Simulation summary

formula; symmetry; system; theory; oxygen Bader net charge at a total defect charge of 0 [e]; oxygen Bader net charge at a total defect charge of -2 [e]
BiSbTe3; P2/m; interstitial O, an ordered alloy; r²SCAN+rVV10; -1.22; -1.24